r²SCAN+D3(BJ) gives MnC2O6 (P21/c) ((001) biaxial strain, ε = +2.4%) a max. atomic spin moment m_s of 3.001 Bohr magnetons, an energy difference ΔE with respect to the unstrained lattice of 0.365 meV atom⁻¹ and an average in-plane stress (tensile positive) of 0.376 GPa.